Simulation summary

Calculations on an In atom (neighbours O at 2.08, 2.14, 2.18, 2.19 and 2.27 Å; H at 1.90 Å; nearest metal Ga at 2.98 Å; 1.9 Å from the defect) at an O vacancy holding two H (charge 0; as two H on metals; the missing O was bonded to 3 In and 1 Zn; nearest metals In at 1.8 Å, Zn at 2.0 Å, In at 2.2 Å, In at 2.6 Å and Ga at 3.5 Å) in amorphous InGaZnO$_4$ with r2SCAN meta-GGA (remark: not checked against measurements; a learned potential made the glass; includes a lasting rearrangement of the glass; with the core hole its sign may differ) yield an In 1s XPS binding energy shift (initial-state approximation) referenced to the mean of all In sites in the defect-free film of -0.02 eV and an In 1s binding energy shift without final-state effects, relative to the same atom in the absence of the defect of 0.12 eV.